Calculated properties

Within r2SCAN meta-GGA, tetragonal Ba<sub>2</sub>AuTlO<sub>4</sub> (barium gold thallium oxide) in P4/mmm is found to have an E<sub>form</sub> of -1.75 eV/atom.